DFT results

When the Ag-Al pair (Ag(Zn)–Al(Zn)) in ZnO (zinc monoxide) (charge +1, C1 symmetry, local vibrational mode: the 5th highest of 8, in a phonon gap) is calculated with DFT-r2SCAN, the fractional contribution to the kinetic energy of the mode from one oxygen atom located 1.75 Å from the defect aluminum is 0.28, the mode KE fraction on one nearby O is 0.18, the fractional contribution of the defect's aluminum atom to the kinetic energy of the mode is 0.10, the fractional contribution to the kinetic energy of the mode from one oxygen atom located 1.79 Å from the defect aluminum is 0.09, the kinetic energy distribution (KED) fraction for the more strongly contributing of 2 O atoms located 1.80 Å from the defect Al is 0.07 and the KE(O)/KE(mode) for O at 1.80 Å from defect Al (lower ratio of 2 such atoms) is 0.07.